Calculated properties

Hf2NiRuSb2 (hafnium nickel ruthenium antimonide) (I-42d), (101)-oriented surface, terminated by a half layer of HfSb over Ru, HfSb and Ni, from the bulk band edges by HSE06 => electron affinity χ 3.41 eV
GaAlS3 (gallium aluminum sulfide) (Cc), (010)-oriented surface, terminated by GaS (out of GaAlS3) over AlS2 (out of GaAlS3) and GaAlS3, from the bulk band edges by r2SCAN => electron affinity χ 3.42 eV
Zr6O11 (zirconium oxide) (Pmm2), (011)-oriented surface, terminated by O over 2 Zr, from the bulk band edges by HSE06 => electron affinity χ 2.54 eV
H8MnN4Na2 (P2_1/c), (10-1)-oriented surface, terminated by H over H and Mn, from the bulk band edges by HSE06 => electron affinity χ 1.06 eV
Cu2O (copper oxide) (Cmcm), (021)-oriented surface, terminated by a half layer of Cu over Cu and O, from the bulk band edges by r2SCAN => electron affinity χ 4.16 eV [experiment: Cu2O (cuprite, Pn-3m): electron affinity 3.3 eV (approximate)]
AgRuO3 (silver ruthenium oxide) (R-3), (01-12)-oriented surface, terminated by O over O, from the bulk band edges by r2SCAN => electron affinity χ 5.69 eV
ordered MgTe0.5S0.5 (I-42d), (101)-oriented surface, terminated by a half layer of Mg over Te, from the bulk band edges by r2SCAN+rVV10 => electron affinity χ 3.04 eV
CuPt-ordered In2AsP (R3m), (11-20) surface, ending in In2AsP over In2AsP, from the bulk band edges by HSE06 => electron affinity χ 4.47 eV